Task: estimate the DFT-r2SCAN result for monoclinic Sc$_{2}$Ti$_{2}$C$_{3}$ in C2/m, #12.
Answer: volume per atom 13 A^3/atom